Q: What does r2SCAN give for RuPt7Al8 in Pm-3m?
A: The refractive index at 193 nm is 2.293 and the imaginary refractive index (193 nm) is 1.596.

Q: What does r²SCAN+rVV10 give for a (1 0 0) slab of LaIr2Ga2 in P4/nmm (8.5 Å film)?
A: The DOS near EF (about ±0.2 eV) is 0.491 states/eV per atom.

Task: estimate the HSE06 result for a (10-10) film of LaRuZn (about 12 Å thick (on the ordered crystal's own axes), with Y for the outermost La).
Answer: DOS near EF (about ±0.2 eV) 0.513 states/eV per atom

Q: What does BLYP give for a (1 1 0) slab of Nb5Se4 in I4/m (7.0 Å film) (remark: doubtful: it includes the strain energy of another functional's geometry)?
A: The surface energy σ is 0.36 J/m^2.

Q: What does r2SCAN give for Ag2Al in Fmmm?
A: The volume per atom is 16.4 Å^3/atom.

Q: What does r2SCAN give for Rh at the Si position (Rh_Si) in Nb3Si2 in P4/mbm (1 in 12)?
A: The substitutional energy is 0.61 eV.

Q: What does HSE12s give for ordered Hf2Se0.5S0.5 in P-6m2?
A: The DOS near EF (about ±0.4 eV) is 0.388 states/eV per atom.

Q: What does HSE06 give for a (1 1 0) slab of BeZnTe2 in I-42d (8.3 Å film)?
A: The ionization potential is 5.80 eV.

Task: estimate the HSE06 result for a neutral Ga vacancy (next to 3 N and 1 P) in Ga2Al3N2P3 in P1 (30-atom cell, from the pure elements) (remark: doubtful: it includes the strain energy of another functional's geometry).
Answer: defect formation enthalpy ΔHf 5.13 eV

Q: What does N12 give for niobium gallium carbide MAX phase in P63/mmc?
A: The DOS near EF (about ±0.4 eV) is 0.410 states/eV per atom.

Task: estimate the BEEF-vdW result for Cd substituting for Ga (2-fold site) in CoGa5 in I4/mcm (1 in 20).
Answer: substitutional energy 0.89 eV

Task: estimate the r2SCAN result for a neutral Mg-on-Rh antisite defect (Mg_Rh) in Mg2RhIn3 in Pmma (24-atom cell).
Answer: mean outward NN displacement Δr around the defect 0.140 Å and maximum host-atom displacement 0.243 Å

Task: estimate the HSE06 result for a neutral Ba-on-La antisite in BaLa2Se3 in P-3m1 (24-atom cell, from the pure elements) (remark: doubtful: it includes the strain energy of another functional's geometry).
Answer: defect formation enthalpy ΔHf 0.11 eV

Q: What does PBEsol give for B3AlNAs2P in Amm2?
A: The Hill shear modulus is 107.0 GPa, the Hill Young's modulus EH is 257.9 GPa, the largest normal-mode wavenumber at the simulation cell's Brillouin-zone center is 757.0 cm⁻¹, the ΔE_mix vs. Amm2 B3AlNP3 and Amm2 B3AlNAs3 is 33.20 meV/atom, the Voigt-Reuss-Hill Poisson ratio ν_VRH is 0.206 and the vL (polycrystal) is 8.301 km s⁻¹.

Q: What does PBEsol give for TlGaS2 in I222?
A: The hole eff. mass (directional harmonic avg.) is 0.492 mₑ and the largest normal-mode wavenumber at the simulation cell's Brillouin-zone center is 337.0 cm⁻¹.

Q: What does revTPSS give for IrPd3Ge2Si2 in Pm?
A: The DOS near EF (about ±0.4 eV) is 0.262 states/eV per atom.